Calculated properties

Calculations on a (110)-oriented Ti3GeC surface in Cmcm, #63 (slab thickness = 12.1 Å) with r²SCAN yield a specific surface energy of 2.6 J m-2. With r²SCAN, we obtain for the (100) surface of Rb4OBr2 in I4/mmm (5.4 Å film) a specific surface energy of 0.2 J m-2. Calculations on a (100)-oriented Cu2LaP2 surface in I4/mmm, #139 (slab thickness = 11.6 Å) with HSE06 (remark: doubtful: it includes the strain energy of another functional's geometry) yield a specific surface energy of 1.2 J m-2. Calculations on a (010)-oriented Ga2InZnBa surface in Imm2, #44 (slab thickness = 11.3 Å) with LDA (remark: doubtful: it includes the strain energy of another functional's geometry) yield a specific surface energy of 1.0 J m-2.